First-principles data

HSE06 gives a neutral Ba vacancy in BaNbAs [P4/nmm] (24-atom cell, from the pure elements) (remark: doubtful: it includes the strain energy of another functional's geometry) a defect formation energy of 2.19 eV.
r²SCAN predicts that an aluminum-for-gallium substitution (12-fold site) in tetragonal UIrGa5 [P4/mmm, tetragonal] (1 in 20) has a substitution energy of 0.05 eV.
HSE06 predicts that tetragonal BaRuAs [P4/nmm, tetragonal] has a density of states within about 0.4 eV of the Fermi level of 0.473 states/eV per atom.
PET-OMat-S (machine-learned potential) predicts that cubic Hf2Ru6C [Fm-3m, cubic] (remark: without LO-TO splitting) has a top optical phonon of 573 cm-1.
vdW-DF2 predicts that a hafnium-for-scandium substitution (next to 5 Br and 1 Co) in rhombohedral Sc7CoBr12 [R-3, rhombohedral] (14.3% Hf) has a net spin moment of the cell of 1.001 μB and a largest spin moment on one atom of 0.508 μB.
r²SCAN predicts that a slab cut parallel to the (001) plane of Mg3PtPd (about 9 Å thick ({110} on the underlying tetragonal axes), with Zn for the outermost Mg) has a work function of 4.63 eV.
BEEF-vdW gives monoclinic ordered Ba0.5Ca0.5ZnSn [Cm, monoclinic] a density of states within about 0.4 eV of the Fermi level of 0.269 states/eV per atom.
r²SCAN predicts that trigonal Ni2AuCuSn4 [P-3m1, trigonal] has a lattice constant a of 4.068 Å, a lattice constant c of 10.39 Å, a density of 9.512 g/cm³, a mean distance to the nearest neighbour of 2.583 Å and a shortest distance between two atoms of 2.507 Å.